First-principles data

compound, symmetry, case, method, remark, total magnetic moment per cell [μB], maximum spin magnetic moment on a single atom [μB]
SnGe15 (tin germanide), "P3m1, No. 156", "neutral Ge vacancy (VGe) (site 4 of 15), 48-atom cell", AM05, doubtful, 0.151, 0.018